Simulation summary

| compound | space group | method | remark | total magnetic moment per atom [μB/atom] |
|---|---|---|---|---|
| rhombohedral HfZr3C4 | R-3m | r2SCAN | - | 0.00 |
| monoclinic Hf6PtC4 | C2/m | HSE06 | - | 0.00 |
| rhombohedral Ce2PH4 | R-3m | r2SCAN+D4 | the magnetic order is undecided | 0.14 |
| tetragonal Ag2CdGeTe4 | I-4 | HSEsol | - | 0.00 |
| monoclinic Mo2SiO8 | P2/c | HSE06 | - | 0.00 |
| antiperovskite Y3SnC | - | optB86b-vdW | - | 0.00 |
| monoclinic bismuth telluride | C2/m | optB86b-vdW | - | 0.00 |
| monoclinic Sr2CaCu6(BO3)6 | C2 | r2SCAN+U | - | 0.00 |
| orthorhombic LiGe2N3 | Cmc21 | optB86b-vdW | - | 0.00 |
| tetragonal LiAgGa2S4 | I-4 | HSE06 | - | 0.00 |
| hexagonal Ni2BiTe | P-6m2 | r2SCAN+rVV10 | - | 0.00 |
| orthorhombic Ga3BO6 | Pnma | r2SCAN | - | 0.00 |
| tetragonal Sc4Mg3Cu | P4/mmm | r2SCAN | - | 0.00 |
| Ca3V2O8 | Cmce | r2SCAN0 | - | 0.00 |
| tetragonal SrPd2Ge2 | I4/mmm | r2SCAN | - | 0.00 |
| tetragonal Ni3RhGa4 | P4/mmm | PBEsol | - | 0.00 |
| trigonal La2GdO3 | P-3m1 | r2SCAN | - | 0.00 |
| tetragonal SrY4Mg5 | P4/mmm | r2SCAN | the magnetic order is undecided | 0.03 |
| tetragonal LaPt3Si | P4mm | r2SCAN | - | 0.00 |
| orthorhombic Ti8Rh7Al15 | Imm2 | r2SCAN | - | 0.00 |
| orthorhombic HoO(NO3) | Aem2 | rev-vdW-DF2 | 4f moments left out | 0.00 |
| monoclinic Ba3Ca2Si2N6 | C2/c | HSE06 | - | 0.00 |
| tetragonal Zr2CoGa8 | P4/mmm | r2SCAN | - | 0.00 |
| hexagonal ThScSn | P63/mmc | r2SCAN | - | 0.00 |